{"formula": "diamond cubic Si", "case": "S_Si-O_i complex, charge +2, Cs symmetry, atom: the defect's O, with 2 Si as neighbours", "xc": "r2SCAN", "highest local vibrational mode (LVM) frequency with only this atom allowed to move [cm⁻¹]": 993, "Einstein-oscillator wavenumber ν̃_E for one atom vibrating along its second-stiffest axis in an otherwise rigid lattice [cm⁻¹]": 279, "Einstein wavenumber along the softest principal axis (all other atoms fixed) [cm⁻¹]": 164}
{"formula": "4H-SiC", "case": "C_i-O_i complex, 4H polytype, charge +1, Cs symmetry, atom: the defect's O, with 1 C and 2 Si as neighbours", "xc": "r2SCAN", "highest local vibrational mode (LVM) frequency with only this atom allowed to move [cm⁻¹]": 962, "Einstein-oscillator wavenumber ν̃_E for one atom vibrating along its second-stiffest axis in an otherwise rigid lattice [cm⁻¹]": 680, "Einstein wavenumber along the softest principal axis (all other atoms fixed) [cm⁻¹]": 308}